First-principles data

Y3PtAg2 [P4/mmm] by HISS => DOS near E_F (about ±0.4 eV) 0.539 states/eV per atom
Ca4Cd4SiGe3 [I4mm] by r2SCAN+D3(BJ)-ATM (remark: doubtful) => DOS near E_F (about ±0.4 eV) 0.181 states/eV per atom
monoclinic Cu2SiTe3 [No. 8] by vdW-DF-cx => DOS near E_F (about ±0.4 eV) 0.184 states/eV per atom
RhO2 [R-3m] by DFT-r2SCAN => DOS near E_F (about ±0.4 eV) 0.785 states/eV per atom
orthorhombic C2GeSi5 [No. 25] by HISS => DOS near E_F (about ±0.4 eV) 0.014 states/eV per atom, maximum zone-centre phonon frequency ω_max of the modelled cell 866.5 cm-1
cubic ScMnCo4 [No. 216] by HSE12s => DOS near E_F (about ±0.4 eV) 0.448 states/eV per atom, spin polarisation of the electronic states near the Fermi level -11.98 %, highest spin magnetic moment among all atomic sites 4.536 μB
hexagonal Zr4Al5B3 [No. 187] by HSE12s => DOS near E_F (about ±0.4 eV) 0.124 states/eV per atom, maximum zone-centre phonon frequency ω_max of the modelled cell 631.3 cm-1
orthorhombic Ba2Ir2CoRhB4 [No. 21] by DFT-r2SCAN => DOS near E_F (about ±0.4 eV) 0.287 states/eV per atom, maximum zone-centre phonon frequency ω_max of the modelled cell 730.2 cm-1, energy relative to the composition-weighted average of BaIrRhB2 and BaIrCoB2 in their I-4m2 forms 3.787 meV per atom
tetragonal Nb5Mn [No. 123] by HSE03 => DOS near E_F (about ±0.4 eV) 0.832 states/eV per atom
orthorhombic Ta3NbMo3Pt [No. 47] by DFT-r2SCAN => DOS near E_F (about ±0.4 eV) 0.588 states/eV per atom, maximum zone-centre phonon frequency ω_max of the modelled cell 257.9 cm-1, energy relative to the composition-weighted average of Nb4Mo3Pt and Ta4Mo3Pt in their Pmmm forms 2.392 meV per atom
La2Zn2GeIn [Amm2] by optB88-vdW => DOS near E_F (about ±0.4 eV) 0.664 states/eV per atom
ZrZnAlIn [Pmmm] by optPBE-vdW => DOS near E_F (about ±0.4 eV) 0.293 states/eV per atom, maximum zone-centre phonon frequency ω_max of the modelled cell 294.5 cm-1
Y3AlN [Pm-3m] by DFT (LDA) => DOS near E_F (about ±0.4 eV) 0.369 states/eV per atom, VRH shear modulus G 74.54 GPa, Young's modulus (Voigt–Reuss–Hill average) 179.5 GPa, elastic stiffness constant C11 213.1 GPa, elastic stiffness constant C12 45.06 GPa, elastic stiffness constant C44 68.82 GPa
cubic In4Sn4Bi3Sb [No. 215] by DFT-HSE06 (remark: doubtful) => DOS near E_F (about ±0.4 eV) 0.390 states/eV per atom
rhombohedral TaNb5N6 [No. 155] by DFT-PBEsol => DOS near E_F (about ±0.4 eV) 0.145 states/eV per atom, VRH shear modulus G 231.2 GPa, Young's modulus (Voigt–Reuss–Hill average) 566.0 GPa, elastic stiffness constant C11 611.1 GPa, elastic stiffness constant C12 223.6 GPa, elastic stiffness constant C13 150.5 GPa
AlB2-type manganese diboride [No. 191], strained +1.12% in shear between [0001] and [11-20] by r2SCAN+rVV10 => DOS near E_F (about ±0.4 eV) 0.143 states/eV per atom, highest spin magnetic moment among all atomic sites 3.033 μB; vs lab value: unstrained MnB2 (P6/mmm): ordered moment 2.6 μB (for Mn, 77 K)
tetragonal PbNi2Sn2O7 [No. 139] by optPBE-vdW (remark: not the ground state) => DOS near E_F (about ±0.4 eV) 0.108 states/eV per atom, spin polarisation of the electronic states near the Fermi level 0.59 %, highest spin magnetic moment among all atomic sites 1.547 μB
tetragonal Mn4BC [No. 97] by DFT (LDA) => DOS near E_F (about ±0.4 eV) 1.153 states/eV per atom
Cu2VTeS3 [Cm] by optB88-vdW => DOS near E_F (about ±0.4 eV) 0.463 states/eV per atom
monoclinic AuSn2Sb [No. 12] by DFT-r2SCAN => DOS near E_F (about ±0.4 eV) 0.420 states/eV per atom
TiNb2CoIr2Al6 [Cmmm] by DFT-r2SCAN => DOS near E_F (about ±0.4 eV) 0.363 states/eV per atom, maximum zone-centre phonon frequency ω_max of the modelled cell 401.1 cm-1, energy relative to the composition-weighted average of Ti3CoIr2Al6 and Nb3CoIr2Al6 in their Cmmm forms -13.67 meV per atom
tetragonal HfZr3V4Ge4 [No. 107] by AM05 => DOS near E_F (about ±0.4 eV) 0.505 states/eV per atom
IrGa [Pnma] by BEEF-vdW => DOS near E_F (about ±0.4 eV) 0.630 states/eV per atom
orthorhombic NbWMoFe [No. 44] by DFT-r2SCAN => DOS near E_F (about ±0.4 eV) 0.705 states/eV per atom, spin polarisation of the electronic states near the Fermi level 21.78 %, maximum zone-centre phonon frequency ω_max of the modelled cell 251.6 cm-1, highest spin magnetic moment among all atomic sites 2.428 μB
hcp gold by DFT-HSE06 => DOS near E_F (about ±0.4 eV) 0.242 states/eV per atom
monoclinic Sc2ZrPdPt2 [No. 15], biaxially strained by +2% in the (001) plane, cell otherwise fixed by r2SCAN+SOC => DOS near E_F (about ±0.4 eV) 0.483 states/eV per atom
orthorhombic Y3Au3Ag3AlGa2 [No. 44] by DFT-PBEsol => DOS near E_F (about ±0.4 eV) 0.375 states/eV per atom, maximum zone-centre phonon frequency ω_max of the modelled cell 226.6 cm-1
rhombohedral Mo2WB6 [No. 166] by WC => DOS near E_F (about ±0.4 eV) 0.400 states/eV per atom
triclinic Sc4LiMg [No. 2] by DFT-HSE06 (remark: doubtful: the cells may differ in a second way, such as a distortion that only some of them made, so their differences needn't come from the stated change) => DOS near E_F (about ±0.4 eV) 0.852 states/eV per atom, maximum zone-centre phonon frequency ω_max of the modelled cell 357.6 cm-1
monoclinic Cu3In2GaTe6 [No. 8] by HSEsol => DOS near E_F (about ±0.4 eV) 0.052 states/eV per atom, energy relative to the composition-weighted average of CuGaTe2 and CuInTe2 in their R3m forms -0.531 meV per atom
YNi6P4 [P-6m2] by DFT-HSE06 => DOS near E_F (about ±0.4 eV) 0.296 states/eV per atom
orthorhombic ZrNi2Si2 [No. 69] by AM05 => DOS near E_F (about ±0.4 eV) 0.600 states/eV per atom